Computed values

Y2IrInC (space group P4/mmm, #123) by r²SCAN => In 5p orbital occupancy per atom 2.3, normalized first moment of the occupied In 5p projected density of states about E_F -2.38 eV, C 2p orbital occupancy per atom 3.3, normalized first moment of the occupied C 2p projected density of states about E_F -4.31 eV
BaZr4N6 (space group Cmcm) by r²SCAN => Ba 5p orbital occupancy per atom 5.9, occupied Ba 5p band center relative to the valence band maximum -11.39 eV, Zr 4d orbital occupancy per atom 2.1, occupied Zr 4d band center relative to the valence band maximum -2.95 eV, N 2p orbital occupancy per atom 4.2, occupied N 2p band center relative to the valence band maximum -2.34 eV